First-principles data

- AgPt2S3 [P-3m1]: r2SCAN field gradient Vzz (Ag) -2.40 ×10²¹ V/m², field gradient's asymmetry (Ag) 0.00, field gradient Vzz (S) -6.27 ×10²¹ V/m², field gradient's asymmetry (S) 0.64, quadrupole coupling size (S) 10.5 MHz, highest NQR line (S) 5.62 MHz